Formula; Symmetry; Method; Result
CaYZn4; Imm2; r²SCAN; average energy of a set of vacancies 1.43 eV
(010) Y5Ni3 surface; Cmcm, orthorhombic; r²SCAN; adsorption energy of intact CH4 (r²SCAN) -0.10 eV
CaMnC; P4/mmm, tetragonal; r²SCAN; "largest local moment 3.02 μB; magnetic polarization J 0.00 T; absolute spin polarisation at the Fermi level 0.00 %; E(lowest non-FM order) − E(FM) -160 meV per magnetic atom"
SbO2(OH); P-1, triclinic; r2SCAN+D4; net spin moment 0.0 μ_B/atom
Ba2Mg2RuO2; I4/mmm, tetragonal; r2SCAN+rVV10; cell volume per atom 19 Å³ per atom
Co3Ni2Pd; C2/m, monoclinic; r²SCAN; cell volume per atom 11 Å³ per atom
Ta2S; P4/nmm, tetragonal; r2SCAN+rVV10; "density 12.90 g cm⁻³; ΔE vs. competing phases 50 meV atom⁻¹; crystal binding energy relative to isolated atoms 7.28 eV/atom; density of states at the Fermi level 0.61 per eV per atom"
(100) bismuth pyrotitanate surface; P41212, tetragonal; r²SCAN; IP 6.2 eV